1. LiCaBiCl6 (P-31c): r2SCAN+rVV10 shortest Li–Cl bond length 2.65 Å, shortest Bi–Cl bond length 2.72 Å, shortest Ca–Cl bond length 2.72 Å
2. Tl2AgLuCl6 (P-1): r2SCAN+rVV10 shortest Lu–Cl bond length 2.56 Å, shortest Ag–Cl bond length 2.66 Å, shortest Tl–Cl bond length 3.20 Å
3. La1 Mg2 Zn2 (I4/mmm, no. 139): DFT (r2SCAN) shortest Zn–Zn bond length 2.49 Å, shortest Mg–Zn bond length 2.80 Å, shortest La–Zn bond length 3.34 Å
4. K1 Mo1 O6 Sb1 (Ima2, no. 46): DFT (r2SCAN) shortest Mo–O bond length 1.71 Å, shortest Sb–O bond length 1.96 Å, shortest K–O bond length 2.75 Å
5. Al8 Ge3 Sr14 (R-3, no. 148): DFT (r2SCAN) shortest Al–Al bond length 2.68 Å, shortest Sr–Ge bond length 3.25 Å, shortest Sr–Al bond length 3.32 Å
6. P2Cl13 (P-1): r2SCAN+rVV10 shortest P–Cl bond length 2.01 Å, shortest Cl–Cl bond length 2.14 Å
7. Au3 Ca2 (P4/mbm, no. 127): DFT (r2SCAN) shortest Au–Au bond length 2.79 Å, shortest Ca–Au bond length 2.91 Å
8. Fe2 I8 Ra1 (P-1, no. 2): r2SCAN+U+rVV10 shortest Fe–I bond length 2.55 Å, shortest Ra–I bond length 3.58 Å
9. Fe5Co4Ge (C2/m): DFT (r2SCAN) shortest Fe–Co bond length 2.43 Å, shortest Fe–Fe bond length 2.46 Å, shortest Fe–Ge bond length 2.48 Å
10. Bi1 Mg14 Si1 (P-6m2, no. 187): DFT (r2SCAN) shortest Mg–Si bond length 3.06 Å, shortest Mg–Mg bond length 3.07 Å, shortest Mg–Bi bond length 3.15 Å
11. As1 Bi1 Sn1 Sr2 (P21/m, no. 11): r2SCAN+rVV10 shortest Sn–As bond length 2.70 Å, shortest Sn–Bi bond length 2.98 Å, shortest Sr–As bond length 3.01 Å
12. Co2Ni9Ir (P4/mmm): DFT (r2SCAN) shortest Co–Ni bond length 2.45 Å, shortest Ni–Ni bond length 2.45 Å, shortest Ni–Ir bond length 2.52 Å
13. K2 O6 Pu1 Rb2 (C2/m, no. 12): DFT (r2SCAN) shortest Pu–O bond length 1.97 Å, shortest K–O bond length 2.65 Å, shortest Rb–O bond length 2.81 Å
14. Al1 Ga2 Sr1 (Pnma, no. 62): DFT (r2SCAN) shortest Ga–Ga bond length 2.54 Å, shortest Ga–Al bond length 2.61 Å, shortest Sr–Ga bond length 3.26 Å
15. Cu1 O2 Pd1 (Pmmm, no. 47): DFT (r2SCAN) shortest Cu–O bond length 1.94 Å, shortest Pd–O bond length 2.03 Å
16. NaSCN·2H2O (C2/c, no. 15): r2SCAN+rVV10 shortest O–H bond length 0.97 Å, shortest C–N bond length 1.18 Å, shortest C–S bond length 1.63 Å, shortest Na–O bond length 2.38 Å